According to WC, Y$_6$Ge$_3$Se$_2$S (C2/m) (remark: doubtful: it includes the strain energy of another functional's geometry) has a formation energy of -1.49 eV/atom.

According to HSE06 hybrid DFT, Ba$_2$ZnAsP (Ima2) has a formation energy of -1.08 eV/atom.

According to WC, stannite-type Cu$_2$HgSiTe$_4$ (remark: doubtful: it includes the strain energy of another functional's geometry) has a formation energy of -0.05 eV/atom.

According to r2SCAN meta-GGA, NaCaCO$_3$F (P$\bar{6}$m2) has a formation energy of -2.57 eV/atom.

At the DFT-LDA level, Al$_2$NP (R3m) shows a formation energy of -0.86 eV/atom.

According to r2SCAN+D4, In$_5$AlP$_4$Sb$_2$ (P3m1) has a formation energy of -0.29 eV/atom.

According to r2SCAN+SOC, Sr$_4$Au$_4$Bi$_3$Sb (P$\bar{4}$3m) (remark: doubtful: it includes the strain energy of another functional's geometry) has a formation energy of -0.81 eV/atom.

At the DFT-LDA level, MoGaO3 (P21/m) (remark: not the ground state; doubtful: it includes the strain energy of another functional's geometry) shows a formation energy of -1.58 eV/atom.

At the DFT-LDA level, Ga$_5$AlP$_6$ (P3m1) shows a formation energy of -0.45 eV/atom.

According to BEEF-vdW, GaNbO$_4$ (F$\bar{4}$3m) has a formation energy of -2.34 eV/atom.

At the DFT-LDA level, HfVGe$_2$ (Imm2) shows a formation energy of -0.18 eV/atom.

At the GGA-PBEsol level, InNbO$_3$ (P4mm) (remark: doubtful: it relaxed to a cell whose proportions differ from the given one's by over 8%) shows a formation energy of -2.05 eV/atom.

At the MACE-MPA-0 (machine-learned potential) level, Ca$_4$Bi$_2$O (I4/mmm) shows a formation energy of -1.55 eV/atom.

At the GGA-PBEsol level, Mg$_2$PdIn (P4/mmm) shows a formation energy of -0.38 eV/atom.

According to GGA-PBEsol, MnAlSi (Pnma) has a formation energy of -0.44 eV/atom.

At the AM05 level, HfPt$_3$B (Pm$\bar{3}$m) shows a formation energy of -0.43 eV/atom.

According to SevenNet-l3i5 (machine-learned potential), Cs$_3$YNb$_2$O$_8$ (P$\bar{3}$m1) has a formation energy of -2.56 eV/atom.

According to TPSS, Ga4PAs2Sb (P-4m2) has a formation energy of -0.27 eV/atom.

According to GGA-PBEsol, CdTlGaSe$_2$Te$_2$ (C2) has a formation energy of -0.32 eV/atom.

At the PET-MAD-S 1.6 (machine-learned potential) level, CdPbF$_6$ (R$\bar{3}$) shows a formation energy of -2.26 eV/atom.

At the GGA-PBEsol level, HfTiNi6 (P-6m2) shows a formation energy of -0.50 eV/atom.

At the RPA@r2SCAN level, TaRhGe (F$\bar{4}$3m) shows a formation energy of -0.55 eV/atom.

At the optB88-vdW level, PdNb$_2$Te$_6$ (C2/m) shows a formation energy of -0.35 eV/atom.

At the HSE06 hybrid DFT level, Hf3ZrSe8 (P-3m1) (remark: doubtful: it includes the strain energy of another functional's geometry) shows a formation energy of -1.53 eV/atom.